Calculated properties

crystal; space group; system; experiment; functional; result
hexagonal KPd2Hg3; P6/mmm, No. 191; -; -; r²SCAN; "density 9.98 g/cm3; energy above the convex hull of competing phases 19 meV per atom; cohesive energy (E_coh) 2.00 eV per atom; N(E_F) 0.37 per eV per atom"
orthorhombic LaRhHg2; Cmcm, No. 63; -; -; r²SCAN; "density 11.72 g/cm3; energy above the convex hull of competing phases -49 meV per atom; cohesive energy (E_coh) 3.16 eV per atom; N(E_F) 0.48 per eV per atom"
rhombohedral Sb8Te3; R-3m, No. 166; -; -; r2SCAN+D4; "density 6.44 g/cm3; energy above the convex hull of competing phases 6 meV per atom; N(E_F) 0.05 per eV per atom"
rock-salt TaC; -; -; density = 14.5 g/cm³ (fcc), cohesive energy = 1635 kJ/mol (B1); r2SCAN+rVV10; "density 14.50 g/cm3; cohesive energy (E_coh) 8.75 eV per atom; N(E_F) 0.297 per eV per atom"
cubic GdPdCu4; F-43m, No. 216; -; -; r²SCAN; "density 9.87 g/cm3; energy above the convex hull of competing phases -21 meV per atom; cohesive energy (E_coh) 4.27 eV per atom; N(E_F) 0.48 per eV per atom"
β-Ga2Se3; -; -; Ga2Se3 (phase not stated): cohesive energy = 3.37 eV per atom (heats of formation); r²SCAN; "density 4.95 g/cm3; energy above the convex hull of competing phases -21 meV per atom; cohesive energy (E_coh) 3.36 eV per atom"
orthorhombic SrZnSnSe4; Fdd2, No. 43; -; SrZnSnSe4 (orthorhombic): density = 5.009 g/cm³ (X-ray density); r²SCAN; "density 4.90 g/cm3; energy above the convex hull of competing phases -5 meV per atom; cohesive energy (E_coh) 3.49 eV per atom"
orthorhombic Ho5In2Te2; Cmce, No. 64; -; -; r²SCAN; "density 8.69 g/cm3; energy above the convex hull of competing phases -5 meV per atom; N(E_F) 0.45 per eV per atom"
LiTbCu2P2; P-3m1; -; -; r²SCAN; "density 6.55 g/cm3; energy above the convex hull of competing phases -38 meV per atom; N(E_F) 0.06 per eV per atom"
tetragonal SrHf4N5; I4/m, No. 87; -; -; r²SCAN; "density 11.57 g/cm3; energy above the convex hull of competing phases 167 meV per atom; cohesive energy (E_coh) 6.75 eV per atom; N(E_F) 0.24 per eV per atom"
Mg3Zr2O7; I4/mmm; -; -; r²SCAN; "density 3.86 g/cm3; energy above the convex hull of competing phases 637 meV per atom; cohesive energy (E_coh) 5.75 eV per atom"
Bi10Mo3O24; C2; -; -; r²SCAN; "density 7.87 g/cm3; energy above the convex hull of competing phases -4 meV per atom; cohesive energy (E_coh) 4.54 eV per atom"
monoclinic K2W2O7; P21/c, No. 14; -; -; r²SCAN; "density 5.78 g/cm3; energy above the convex hull of competing phases -20 meV per atom; cohesive energy (E_coh) 5.81 eV per atom"
monoclinic AgPdO2; P2/m, No. 10; -; -; r²SCAN; "density 7.75 g/cm3; energy above the convex hull of competing phases -26 meV per atom; cohesive energy (E_coh) 3.60 eV per atom"
orthorhombic CsSb; P212121, No. 19; -; density = 4.58 g/cm³ (X-ray); r2SCAN+rVV10; "density 4.57 g/cm3; energy above the convex hull of competing phases -36 meV per atom; cohesive energy (E_coh) 2.41 eV per atom"
orthorhombic BiSn7O16; Immm, No. 71; -; -; r2SCANh; "density 7.27 g/cm3; energy above the convex hull of competing phases 46 meV per atom"
orthorhombic BaCaAg3; Cmcm, No. 63; -; -; r2SCAN+rVV10; "density 5.97 g/cm3; energy above the convex hull of competing phases 17 meV per atom; cohesive energy (E_coh) 3.04 eV per atom; N(E_F) 0.47 per eV per atom"
tetragonal Mg2Au3; I4/mmm, No. 139; -; -; r2SCAN+rVV10; "density 12.33 g/cm3; energy above the convex hull of competing phases -1 meV per atom; cohesive energy (E_coh) 3.52 eV per atom; N(E_F) 0.24 per eV per atom"
monoclinic Sc16Co24NiIr7; C2/m, No. 12; -; -; r²SCAN; "density 8.56 g/cm3; energy above the convex hull of competing phases 26 meV per atom; cohesive energy (E_coh) 5.31 eV per atom; N(E_F) 0.49 per eV per atom"
orthorhombic Lu2S3; Fddd, No. 70; no spin; Lu2S3 (corundum, R-3c): density = 6.26 g/cm³; r²SCAN; "density 6.16 g/cm3; cohesive energy (E_coh) 5.83 eV per atom"
cubic NbIn31Sb32; P-43m, No. 215; -; -; r2SCAN+rVV10; "density 5.66 g/cm3; energy above the convex hull of competing phases 34 meV per atom; cohesive energy (E_coh) 2.96 eV per atom; N(E_F) 0.00 per eV per atom"
Be2Sn2As3P; C2; -; -; r2SCAN+rVV10; "density 4.96 g/cm3; energy above the convex hull of competing phases 2 meV per atom; cohesive energy (E_coh) 3.69 eV per atom"
tetragonal LiY3Te4; I4/mmm, No. 139; -; -; r2SCAN+rVV10; "density 5.71 g/cm3; energy above the convex hull of competing phases 7 meV per atom; cohesive energy (E_coh) 4.64 eV per atom; N(E_F) 0.38 per eV per atom"
monoclinic K2Sc2B2TeO10; P21/c, No. 14; -; -; r²SCAN; "density 4.02 g/cm3; energy above the convex hull of competing phases 37 meV per atom; cohesive energy (E_coh) 5.67 eV per atom"